DFT results

Compound  Symmetry  Method  Colour CIELAB (L*)  Colour CIELAB (a*)  Colour CIELAB (b*)  Colour CIELAB (C*)
Ti6C3O2  C2/m  r2SCAN  77  0.00  11  11